SiO2(101) surface (α-cristobalite) bearing 4.9 OH/nm² as single silanols, reaction O-SiMe3* + H2O → O-H* + SiMe3(OH) (inhibitor's displacement; following O-H* + SiMe3(NMe2) → O-SiMe3* + HNMe2; the grafted Si is bonded to one O of the surface), 1.63 nm² supercell | transition-state theory on rev-vdW-DF2//r2SCAN+rVV10 (remark: not checked against measurements) | log10 of the rate of crossing the barrier in s⁻¹ (from the gas at 1 Torr, per free site, 100 °C) -13.0 | log10 of the rate of crossing the barrier in s⁻¹ (from the gas at 1 Torr, per free site, 200 °C) -10.0 | log10 of the rate of crossing the barrier in s⁻¹ (from the gas at 1 Torr, per free site, 300 °C) -8.0 | log10 of the rate of crossing the barrier in s⁻¹ (from the gas at 1 Torr, per free site, 400 °C) -6.6 | log10 of the rate constant of crossing the barrier in s⁻¹ (from the adsorbed state, 100 °C) -9.7 | log10 of the rate constant of crossing the barrier in s⁻¹ (from the adsorbed state, 200 °C) -5.2
isolated Cu atom on a suspended pristine 1H-NbS2 monolayer | RPBE on rev-vdW-DF2 geometries (remark: not checked against measurements) | barrier to pass through the sheet from where it lands 3.03 eV
HZO [Pc], vacancy–hydrogen complex (V(O)–H(i)), chemically ordered alloy, most stable configuration at every charge state | DFT-r2SCAN (remark: not checked against measurements) | relaxation volume (charge -3, Fermi level at the valence band top) 4.4 Å³ | relaxation volume (charge -3, Fermi level at the conduction band bottom) -1.8 Å³ | slope of the formation energy with tensile biaxial strain in the (001) plane (charge -3, Fermi level at the valence band top) 35 meV/% | slope of the formation energy with tensile strain under uniaxial stress along [100] (charge -3, Fermi level at the valence band top) 92 meV/%
non-crystalline HfO2 carrying 6.7 OH per nm² of surface, N atom (bonded to H and 2 C, and to Hf of the surface) of intact adsorbed HNMe2, 0.84 nm⁻² coverage | HSE06 ΔSCF on r2SCAN+rVV10 geometries (remark: its lab check passed, but had no case like this; one small patch, and a learned potential made the glass) | core-level N 1s binding energy (from the vacuum level of the adsorbate-free surface, calibrated to one measured line) 404.84 eV
clean (0001)-oriented ruthenium surface, one impact of a neutral 5 eV H atom, normal impact on a slab at 0 K, aimed 0.1 Å away from the topmost Ru, with a top Ru atom 0.10 Å off the incident axis and another Ru, 2.0 Å deep, 1.48 Å off it, taken when the force acting on the projectile is strongest | DFT-r2SCAN (remark: not checked against measurements; one trajectory, not a mean; leaves out the loss to the electrons, which may be larger) | potential energy (relative to the slab at rest and the projectile far away) 4.93 eV
(CH3)3CNH2 adsorbed on Mo(111) | optB88-vdW//rev-vdW-DF2 (remark: the same calculation in rev-vdW-DF2 missed its lab check) | adsorption energy (negative if bound) -1.45 eV | formation energy (against CH4(g), NH3(g) and H2(g)) 1.15 eV
gaseous Cu(N2), name: (dinitrogen)copper | binary-encounter-Bethe (BEB) theory on Hartree-Fock orbitals with an ωB97M-V threshold (remark: not checked against measurements; Hartree-Fock's electronic state may differ from DFT's) | total electron-impact ionization cross section at 8 eV 0.104 Å² | total electron-impact ionization cross section at 10 eV 0.590 Å² | total electron-impact ionization cross section at 12 eV 0.991 Å² | total electron-impact ionization cross section at 15 eV 1.56 Å² | total electron-impact ionization cross section at 20 eV 2.59 Å² | total electron-impact ionization cross section at 30 eV 4.29 Å²
amorphous InGaZnO4, In atom (neighbours O at 2.01, 2.05, 2.08, 2.30 and 2.34 Å; nearest metal Ga at 3.14 Å; 4.95 Å from the defect) at an O vacancy holding two H (charge +1; as two H on metals; the missing O was bonded to 1 Ga and 2 Zn; nearest metals Zn at 1.7 Å, Zn at 2.6 Å, Ga at 3.5 Å, Zn at 3.5 Å and Zn at 3.5 Å) | DFT-r2SCAN (remark: a learned potential made the glass; this form is never the stable one in HSE06) | net s spin on the atom (in its PAW sphere) 0.001 electrons | net p spin on the atom (in its PAW sphere) 0.001 electrons | net d spin on the atom (in its PAW sphere) 0.000 electrons
Ge(100)-(2×1) with one OH and one H on each dimer (OH all on the same side of the row) and adsorbed SiH4, 0.78 intact molecules per nm² | RPA+rSE@PBEsol//r2SCAN+rVV10 (remark: not checked against measurements) | adsorption energy (negative if bound) -0.34 eV
W (110), bare, Mo(CO)6 adsorbed on a full inhibitor layer of ethanethiol (bound by EtSH → C2H5S* + ½ H2; 6.1 per nm²), surface cell area 1.48 nm² | transition-state theory on optB88-vdW//r2SCAN+rVV10 (remark: not checked against measurements; with estimated vibrations) | log10 of the rate constant of molecular desorption in s⁻¹ (150 °C) 12.4
bare (0001)-oriented cobalt surface, surface Co atom (bonded to 9 Co, and to Mo of the adsorbate; 0.2 Å below the adsorbate-free surface's top heavy atom) beside the adsorbed product of the step MoOCl4 → MoOCl3* + Cl*, 1.19 nm⁻² coverage | r2SCAN ΔSCF on r2SCAN+rVV10 geometries (remark: its lab check passed, but had no case like this; the product may have lower forms; about the mean of a spin-split line) | core-level Co 2p3/2 binding-energy shift (relative to the substrate's own line) 0.08 eV | initial-state part of the Co 2p3/2 shift (relative to the substrate's own line) 0.08 eV | final-state (screening) part of the Co 2p3/2 shift (relative to the substrate's own line) 0.00 eV
Ir(111), with a quarter layer of O in fcc hollows (2×2), C atom (in C5MoO5; bonded to O and Mo; C-O 1.14 Å, C-Mo 2.00 Å; one of 2 alike) of reacted Mo(CO)6 (split into C5MoO5 (on Ir and O) and CO (on Ir)), coverage 0.98 per nm² | RPBE ΔSCF on r2SCAN+rVV10 geometries (remark: its lab check passed, but had no case like this; other products may be lower) | core-level C 1s binding energy (from the Fermi level, calibrated to one measured line) 285.53 eV
AlMe2Cl adsorbed on Si0.5Ge0.5(100)-(2×1), with one Cl on each dimer atom, 0.82 intact molecules per nm² | ωB97M-V//r2SCAN+rVV10 (remark: not checked against measurements; one random arrangement of the alloy; at best metastable, as a reacted form is lower in r2SCAN+rVV10) | adsorption energy (against half a free [AlMe2Cl]2 molecule) 0.09 eV
cobalt monosilicide [P213], (2 0 1) face, outer planes as cut: Co/Si/Si/Si at depths of 0.0/0.2/0.4/0.8 Å | r2SCAN+rVV10//rev-vdW-DF2 (remark: not checked against measurements) | work function 4.59 eV [experiment: CoSi (P213): work function 4.87 eV (polycrystal)]
single Co atom on unsupported pristine single-layer graphene at 4% equibiaxial tensile strain, at the site where it adsorbs | r2SCAN+rVV10 (remark: the spin state depends on the k-mesh) | Hirshfeld moment of Co 1.33 μB | net spin moment 1 μB
rearranged OH-terminated amorphous Al2O3 with 0.9 OH/nm² replaced by Cl, 1.11 nm² supercell | HSE06//r2SCAN+rVV10 (remark: one patch of a glass that a learned potential made) | highest occupied level of the slab's upper half (relative to vacuum) -7.02 eV | lowest unoccupied level of the slab's upper half (relative to vacuum) -1.72 eV
monoclinic (P21/c) HfO2 with La on 6.25% of the cation sites and Nb on 6.25% of the cation sites, clamped to the polar phase's (001) plane at +2% biaxial strain, in its own lowest orientation, one quasi-random Hf28La2Nb2O64 cell | DFT (LDA) (remark: not checked against measurements) | calculated band gap (counting any defect levels) 2.99 eV
Si(100)-(2×1) slab fully Cl-capped at the dimers, one Cl per dimer atom, etch step (*Si)2GeCl2 + Cl2(g) → (*Si)GeCl3 + *SiCl (Cl2 breaking the Ge-Si back bond; once the site has reacted with 1 Cl2; Ge in place of the reacting Si atom), 1.18 nm² supercell | r2SCAN+rVV10 (remark: includes the strain of a crowded layer) | Ge-Cl distance at the transition state (a bond that the reaction forms) 4.46 Å | Si-Cl distance at the transition state (a bond that the reaction forms) 2.99 Å | Cl-Cl distance at the transition state (a bond that the reaction breaks) 2.10 Å | Ge-Si distance at the transition state (a bond that the reaction breaks) 2.69 Å | lower bound on the transition state's imaginary frequency 43 cm-1
pre-reaction complex of the gas-phase ligand exchange HfCl4 + SiH3N(CH3)2 → Hf(N(CH3)2)Cl3 + SiH3Cl, in the singlet electronic state | r2SCAN-D4//ωB97X-D3(BJ) (remark: not checked against measurements) | enthalpy at 298 K relative to the separated reactants -67.1 kJ/mol
gaseous InEt2, name: diethylindium | ωB97X-D3(BJ) | In-C distance (center to ligand) 2.197 Å | C-In-C angle 116 degrees
Sb in place of one Al atom 2.2 Å below the Al/Ir-terminated IrAl(110) surface | r2SCAN+rVV10 on rescaled rev-vdW-DF2 geometries (remark: the same calculation in rev-vdW-DF2 missed its lab check on pure metals) | substitution energy (Sb taken from gaseous SbH3 minus 3/2 H2, Al returned to solid Al) 1.85 eV | segregation energy (from the like site 4.4 Å deep, negative if this site is favored) -0.80 eV
first transition state in the aqueous oxidation of the Si-H bond of Si(GeH3)F2-H (a cluster model of SiGe) by H2O2, 3 further explicit waters, etchant at 1 mol/L, multistep oxidation; at this point: Si-O forms and H transfer | B3LYP-D4/C-PCM | Si-H distance (bond to the leaving group) 1.482 Å | magnitude of the imaginary frequency 398 cm-1 | Si-O distance (forming bond) 1.936 Å | angle between the forming bond and the bond to the leaving group 80 degrees
H2_ad → 2 H_ad on Cu(111) | rev-vdW-DF2 (remark: this method missed its lab check) | activation barrier from the adsorbed reactant 0.55 eV | energy of the transition state relative to the gas-phase reactant 0.51 eV
gaseous MoH(CO)4⁻, anion of: tetracarbonylhydridomolybdenum | ωB97M-V//ωB97X-D3(BJ) | ground-state spin multiplicity 1
aqueous-phase scission of the titanium–oxygen bond in Ti(OH)3-OTi(OH)3 (a molecular model for TiO2) by H2SO4, with 3 extra waters treated explicitly, 1 mol L⁻¹ preassembled etchant, metal first coordinates the incoming group | LC-ωPBE-D3(BJ)/SMD//B3LYP-D4 (remark: this method missed its lab check; a lower path may exist; the metal has fewer neighbors than in many solids, so may react far more easily than its film; the metal may hold too few waters; ωB97M-V's barriers on metals are below measured ones; forms with a further bridge, which can be much lower, were left out) | Gibbs energy barrier at 25 °C (largest rise from the reactants or any minimum reached first) 39.0 kJ/mol | log10 of the Eyring rate per bond in s⁻¹ (25 °C, 1 mol/L of preassociated etchant) 6.0
gas-phase ligand exchange Ru(CH3)Cp(CO)2 + SiH2Cl2 → RuCpCl(CO)2 + SiH2ClCH3 | ωB97X-D3(BJ) | Ru-Cl distance (new bond in the first product) 2.37 Å | Ru-Cl Mayer bond order (new bond in the first product) 0.89 | Hirshfeld charge on the Ru in the first product 0.33 e | Si-C distance (new bond in the second product) 1.86 Å | Si-C Mayer bond order (new bond in the second product) 1.13 | Hirshfeld charge on the Si in the second product 0.35 e
porous organosilicate glass (SiCOH) with two methyl groups to three Si (modelled as Si27C18O45H54), reaction Si-O + HF → Si-F + H-O of one molecule with one Si-O bond, at one 1.63 Å bond picked as typical, with the attacked Si bonded to 3 O and 1 C, and the leaving O to 2 Si at an angle of 133° to the bond | r2SCAN+rVV10 (remark: this method missed its lab check on reaction energies; the glass is a bond-switching model) | free energy of reaction (each gas at 1 bar, 25 °C) 0.13 eV | free energy of reaction (each gas at 1 bar, 400 °C) 0.69 eV | free energy of reaction (each gas at 1 bar, 900 °C) 1.40 eV
an isolated pair of neutral Kr and Hf atoms, lowest electronic state found, relative to the separate atoms | scalar-relativistic r2SCAN (remark: not checked against measurements; lacks spin-orbit coupling, which matters here) | interaction energy (1.8 Å apart) 9.915 eV | interaction energy (2 Å apart) 4.732 eV | interaction energy (2.2 Å apart) 2.302 eV | interaction energy (2.4 Å apart) 1.173 eV | interaction energy (2.6 Å apart) 0.632 eV | interaction energy (2.8 Å apart) 0.345 eV
1H-WSe2 monolayer, free-standing, with two side-by-side Se vacancies in the upper Se plane and one Ni atom, adsorption site on approach from below | r2SCAN+rVV10 | Bader charge of Ni 0.24 e | Hirshfeld moment of Ni 0.00 μB | net spin moment 0 μB | shortest Ni-Se distance 2.20 Å | shortest Ni-W distance 2.56 Å
amorphous Ga-Zn oxide (Ga:Zn = 5:1), O atom (bonded to 2 Ga and 1 Zn; 2.84 Å from the defect) at an O vacancy (charge +2; the missing O was bonded to 3 Ga and 1 Zn; nearest metals Ga at 1.9 Å, Zn at 2.4 Å, Ga at 2.4 Å, Ga at 2.5 Å and Ga at 3.2 Å) | LAK on r2SCAN geometries (remark: such values missed their lab check; a learned potential made the glass) | quadrupole coupling C_Q of ¹⁷O 5.36 MHz
gallium zinc oxide (amorphous, 2 Ga per 1 Zn), O atom (bonded to 3 Ga at 1.84 to 1.99 Å), quenched sample no. 1, free of defects | LAK on r2SCAN geometries (remark: such values missed their lab check; a learned potential made the glass) | quadrupole coupling C_Q of ¹⁷O 6.28 MHz
reaction chain-C6* → 2 CCC* on Si-terminated tetragonal MoSi2(112), chain-C6: a chain of bare carbon atoms | harmonic transition-state theory on RPBE//rev-vdW-DF2 (remark: the surface itself rearranges) | log10 of the backward rate constant in s⁻¹ (300 °C, per site at unit coverages) -8.1